{"formula": "stannite Cu2HgSiTe4", "case": "substitutional Br on the Te site, 1 in 16", "xc": "r²SCAN", "remark": "doubtful", "substitutional energy [eV]": 0.41}
{"formula": "2H-molybdenum disulfide", "xc": "DD-RSH-CAM", "computed largest spacing between adjacent energy levels near the Fermi level [eV]": 1.519, "computed energy separation between the highest filled and lowest empty states [eV]": 1.519}
{"formula": "MgTl2Cl4", "sg": "No. 12", "xc": "WC", "remark": "doubtful: it includes the strain energy of another functional's geometry", "ΔEf [eV atom⁻¹]": -1.36}
{"formula": "HfPtAl", "sg": "No. 157", "xc": "TPSS", "average DOS within approximately ±0.4 eV of the Fermi level [states/eV per atom]": 0.428}
{"formula": "CuAl3As2Se2", "sg": "P-4m2", "case": "P substituting for As, 1 in 8", "xc": "r²SCAN", "lattice parameter a [Å]": 3.963, "length of lattice vector c [Å]": 11.24, "average of the 4 shortest interatomic distances from the doping site [Å]": 2.382, "relative change in mean atomic volume [%]": -0.699}
{"formula": "Cu3Sn", "sg": "P63/mmc", "case": "(10-10) surface, 9.5 Å film", "xc": "r²SCAN", "remark": "doubtful", "average DOS within approximately ±0.2 eV of the Fermi level [states/eV per atom]": 0.357}
{"formula": "Sr2In2Al", "sg": "No. 12", "xc": "r2SCAN+rVV10", "average DOS within approximately ±0.2 eV of the Fermi level [states/eV per atom]": 0.440}
{"formula": "monoclinic arsenic telluride", "case": "substitutional Ta on the As site (6-fold site), 1 in 12", "xc": "r²SCAN", "remark": "doubtful: the moment doesn't fit the electron count, so bands are partly filled on this k-mesh", "net μ_spin per cell [μB]": 1.25, "largest on-site spin moment [μB]": 0.691}
{"formula": "Fe6SiGe2", "sg": "P31m", "xc": "PBEsol+DMFT", "max. long-lived d moment (PM state) [μB]": 1.857, "highest instantaneous on-site magnetic moment of the d electrons [μB]": 2.323}
{"formula": "PdGaF6(010) slab", "sg": "No. 2", "case": "11.2 Å film", "xc": "HSE06", "work function φ [eV]": 9.89}
{"formula": "La2Sc2N2O3", "sg": "Cm", "xc": "MACE-MPA-0+D3(BJ) (machine-learned potential)", "GH [GPa]": 43.42, "isotropic Young's modulus in the Voigt–Reuss–Hill (VRH) scheme [GPa]": 114.8, "highest phonon frequency at q = 0 for the cell used in the calculation [cm-1]": 639.8, "energy of mixing ΔE_mix (reference states: La4N2O3 and Sc4N2O3, both in space group C2/m) [meV per atom]": 92.50, "isotropic Poisson ratio (VRH)": 0.322, "longitudinal sound velocity vl (polycrystalline) [km/s]": 5.580}
{"formula": "CaMnCl4", "sg": "No. 10", "xc": "r2SCAN+rVV10", "ΔEf [eV atom⁻¹]": -2.21}
{"formula": "Cs3Au2Br(110) slab", "sg": "No. 123", "case": "8.9 Å film", "xc": "HSE06", "average nearest-neighbor distance [Å]": 3.734, "slab thickness between the outermost nuclei [Å]": 6.138, "shortest interatomic distance [Å]": 3.707}
{"formula": "Mg2FeGa3", "sg": "Cmcm", "case": "(110) surface, 9.0 Å film", "xc": "optPBE-vdW", "work function φ [eV]": 4.08}
{"formula": "2H-SnS2", "sg": "P-3m1", "case": "Pt substituting for Sn, 1 in 9", "xc": "optB88-vdW", "remark": "doubtful: it includes the strain energy of another functional's geometry", "substitutional energy [eV]": -0.11}
{"formula": "HfCo2B2(100) slab", "sg": "No. 139", "case": "3.4 Å film", "xc": "HSE06", "work function φ [eV]": 4.26}